First-principles data

Task: estimate the r²SCAN+rVV10 result for SnSbS2Cl [P21/m].
Answer: electron mass parallel to the b-axis 0.11 m_0, electron m* (∥ a) 3.5 m_0 and conduction-band effective mass normal to the (001) plane 27 m_0

Task: estimate the r²SCAN+rVV10 result for C$_{20}$H$_{20}$N$_4$O$_6$S$_2$ [P$\bar{1}$].
Answer: electron effective mass m* along a direction tilted 22° from the reciprocal axis a* 3.1 m_0, electron effective mass along a direction 13° from [1$\bar{1}$$\bar{1}$] 7.3 m_0 and electron effective mass along a direction 17° from [01$\bar{1}$] 12 m_0

Task: estimate the r²SCAN+U+rVV10 result for Br$_6$K$_2$RbTi [P1].
Answer: electron effective mass m$_e$* at 5° from c 13 m_0, effective electron mass along a direction 10° from [010] 25 m_0 and electron effective mass m* along a direction tilted 11° from the reciprocal axis a* 48 m_0

Task: estimate the r²SCAN+U+rVV10 result for MnI2 [P-3m1].
Answer: ab-plane effective electron mass 0.78 m_0

Q: What does r2SCAN give for Rb2W2O7 [P21/c]?
A: The electron effective mass along a direction 2° from [10$\bar{1}$] is 1.0 m_0 and the electron effective mass along a direction 26° from [101] is 1.2 m_0.

Q: What does r²SCAN+rVV10 give for C$_{16}$H$_{13}$BrO$_4$ [P$\bar{1}$]?
A: The electron effective mass along a direction 20° from [110] is 3.3 m_0 and the electron effective mass along a direction 21° from [1$\bar{1}$0] is 4.9 m_0.

Q: What does r2SCAN give for La$_2$N$_3$OTa [Immm]?
A: The electron mass parallel to the b-axis is 0.19 m_0 and the electron m* (∥ a) is 0.26 m_0.

Task: estimate the r²SCAN+rVV10 result for AgCl$_6$CsTi [P312].
Answer: ab-plane effective electron mass 6.4 m_0 and electron m* (∥ c) 32 m_0

Task: estimate the r²SCAN+rVV10 result for FrCmS$_2$ [R$\bar{3}$m].
Answer: ab-plane effective electron mass 0.47 m_0 and electron m* (∥ c) 0.61 m_0

Q: What does r2SCAN give for BGaMg$_2$O$_5$ [Pbam]?
A: The electron m* (∥ c) is 0.34 m_0, the electron mass parallel to the b-axis is 0.44 m_0 and the electron m* (∥ a) is 0.47 m_0.

Task: estimate the r²SCAN+rVV10 result for C24H20Cl2CuN4O4 [P-1].
Answer: electron effective mass m$_e$* at 16° from c 11 m_0 and effective mass of electrons at an angle of 22° to the crystallographic a axis 14 m_0

Q: What does r2SCAN give for Ba$_6$O$_5$Pt [C2/m]?
A: The electron mass parallel to the b-axis is 0.79 m_0, the effective mass of electrons at an angle of 11° to the crystallographic a axis is 0.97 m_0 and the electron effective mass at 11° from the normal to the ab plane is 1.3 m_0.

Q: What does r2SCAN give for AlCa$_2$O$_6$Ru [P4/mmm]?
A: The ab-plane effective electron mass is 3.4 m_0 and the electron m* (∥ c) is 0.97 m_0.

Task: estimate the r²SCAN+rVV10 result for C$_{12}$H$_{16}$Cl$_2$N$_2$O [P$\bar{1}$].
Answer: electron effective mass along a direction 13° from [1$\bar{1}$0] 4.4 m_0, electron effective mass m$_e$* at 9° from c 5.8 m_0 and electron effective mass along a direction 23° from [110] 20 m_0

Task: estimate the r²SCAN+rVV10 result for the rubidium potassium silver bromide RbKAgBr3 [P21/m, #11].
Answer: electron mass parallel to the b-axis 0.43 m_0, electron effective mass m$_e$* at 4° from c 0.68 m_0 and electron effective mass m* along a direction tilted 4° from the reciprocal axis a* 0.93 m_0

Q: What does r2SCAN give for BaCuCrS3 [Cmcm]?
A: The electron m* (∥ c) is 0.36 m_0, the electron m* (∥ a) is 2.2 m_0 and the electron mass parallel to the b-axis is 13 m_0.